Computed values

| Compound | Space group | System | Method | Remark | Result |
|---|---|---|---|---|---|
| ordered Hf₀.₅Zr₀.₅O₂ | Pc | La-Ti pair (La_Hf–Ti_Hf), polar orthorhombic phase, Hf and Zr in alternate (001) planes, charge 0, spin 1/2, about C1 symmetry, nucleus: Zr with 7 O at 2.03 to 2.29 Å, 2.26 Å from the atom with the most spin | PBEsol on HSE06 geometries | not checked against measurements; a lower, rearranged state exists | quadrupole coupling eQVzz/h of ⁹¹Zr -30.1 MHz |
| amorphous SiO2 with 4.1 OH per nm² | - | etch step (*O)3SiF + Cl2(g) → (*O)2SiClF + *OCl (Cl2 breaking the Si-O back bond), at the Si that starts bonded to F at 1.59, O at 1.60, O at 1.63 and O at 1.63 Å, whose 1.63 Å bond breaks, 1.45 nm² cell | transition-state theory on RPBE//r2SCAN+rVV10 | r2SCAN+rVV10 missed its lab check on barriers; a lower path may exist; a spin crossing wasn't calculated; its electronic state is in doubt; one patch of a glass that a learned potential made; one site of one small amorphous model; the reference surface relaxed to a lower form; the surface is metastable, as it has a lower form | log10 of the rate of crossing the barrier in s⁻¹ (from the gas at 1 Torr, per free site, 25 °C) -51.1; log10 of the rate of crossing the barrier in s⁻¹ (from the gas at 1 Torr, per free site, 250 °C) -27.9; log10 of the rate of crossing the barrier in s⁻¹ (from the gas at 1 Torr, per free site, 600 °C) -15.3 |